r²SCAN gives Ti substituting for Sb (site 2 of 4) in a sheet of In2Sb4Se4Te5 (on 1 of 8 sublattice sites) a lattice parameter a of 4.115 angstrom, a cell length b of 11.08 angstrom, a vertical height h between the lowest and highest atoms of 7.269 angstrom, an average bond length at the dopant site (6 nearest neighbors) of 2.660 angstrom and a per-atom area change ΔA/A_0 of -1.643 %.
SevenNet-l3i5 (machine-learned potential) predicts that Ru2CoNi2Al5 (P4/mmm) (remark: without LO-TO splitting) has a highest-frequency Γ mode without LO–TO splitting of 406 cm^-1.
r²SCAN gives the Mg-Ti-Au compound MgTiAu4 (Cmmm) an electronic DOS in a window of about ±0.2 eV centered on the Fermi energy of 0.349 states/eV per atom.
TASK predicts that Sr2AcYO4I2 (Amm2) (remark: doubtful) has a m_h* (harmonic average over directions) of 1.960 m0.
r²SCAN predicts that a neutral Ga-on-Y antisite in Y3GaO (Pm-3m) (40-atom cell, from the pure elements) has a ΔE_f of 1.3 eV.
HSE06 predicts that the (110) face of YFeF6 (yttrium iron fluoride) (Fm-3m) (d_slab = 8.7 Å) has a CBM depth below vacuum of 6.8 eV.
GGA-PBEsol predicts that Co3Ga2Al2 (R-3m) has a bulk modulus K of 161 GPa.
r²SCAN gives YSc2RhAl3Si2 (Amm2) a lattice parameter a of 4.126 angstrom, a cell length b of 11.66 angstrom and a lattice parameter c of 6.637 angstrom.
BEEF-vdW gives neutral antisite Pt on the Ca sublattice in Ca-Y-Pt compound CaYPt2 (P4/mmm) (32-atom supercell, elemental reference states) (remark: doubtful: it includes the strain energy of another functional's geometry) a ΔE_f of 1.2 eV.
BEEF-vdW gives the (100) surface of CaRh2Al2 (P4/mbm) (7.4 Å film) a work function of 4.6 eV.
r2SCAN+D3(BJ) gives Ta substituting for Nb (next to 6 Nb and 2 Ti) in Ti-Nb compound TiNb8 (I4/mmm) (on 1 of 24 sublattice sites) an electronic DOS in a window of about ±0.4 eV centered on the Fermi energy of 1.383 states/eV per atom.
HSE06 gives the (010) face of MgCd2SSe2 (Immm) (d_slab = 11.0 Å) a ⟨d_NN⟩ of 2.678 angstrom, a distance between the top and bottom atomic planes of the slab of 8.600 angstrom and a min. internuclear distance of 2.488 angstrom.
GAM predicts that BaSr2S3 (barium strontium sulfide) (C2/c) has a V/N of 30 Å³/atom.
PET-OMat-S (machine-learned potential) predicts that the Ir-Rh-Pt-Al compound IrRhPt4Al8 (P2/m) has an enthalpy of formation of -1.0 eV/atom.
rVV10 predicts that Ge substituting for O (next to 6 Ba) in Ba3SiO5 (I4/mcm) (1 in 20) has a total spin moment per cell of 2.002 Bohr magnetons and a maximum spin magnetic moment on a single atom of 0.602 Bohr magnetons.
LDA predicts that the (10-10) face of Mg-In compound MgIn2 (P-62m) (d_slab = 14.5 Å) (remark: doubtful) has an electronic DOS in a window of about ±0.2 eV centered on the Fermi energy of 0.517 states/eV per atom.
r²SCAN gives Pb substituting for Nb in NbS (P3m1) (1 in 18) a lattice parameter a of 3.328 angstrom, a lattice parameter c of 3.364 angstrom, an average bond length at the dopant site (6 nearest neighbors) of 2.714 angstrom and a change in cell volume per atom of 3.274 %.
GGA-PBEsol gives Zn substituting for Pt in L12 Pt3In (Pm-3m) (1 in 24) an electronic DOS in a window of about ±0.4 eV centered on the Fermi energy of 0.607 states/eV per atom.
GGA-PBEsol gives Sn substituting for In in Cu-In compound Cu4In (C2/c) (on 1 of 6 sublattice sites) an electronic DOS in a window of about ±0.4 eV centered on the Fermi energy of 0.296 states/eV per atom.
r²SCAN predicts that P substituting for O (site 1 of 2) in trirutile WV2O6 (on 1 of 24 sublattice sites) has a substitution energy E_sub of 7.1 eV.
GGA-PBEsol gives Bi substituting for Ge (site 1 of 3) in Ge5Si7 (P2) (on 1 of 10 sublattice sites) a substitution energy E_sub of 1.3 eV.
PET-OMat-S (machine-learned potential) predicts that a neutral Pb-on-Th antisite in Rb2ThPbS4 (P2/m) (32-atom cell, from the pure elements) has a ΔE_f of 6.2 eV.
r²SCAN predicts that a neutral Pd monovacancy (5-fold site) in La-Pd-Zn-Al compound La2Pd3Zn4Al (P-4m2) (30-atom host supercell) has an electronic DOS in a window of about ±0.4 eV centered on the Fermi energy of 0.522 states/eV per atom.
GGA-PBEsol gives the (11-20) surface of PtPd (P-6m2) (6.8 Å film) (remark: doubtful) an electronic DOS in a window of about ±0.2 eV centered on the Fermi energy of 1.923 states/eV per atom.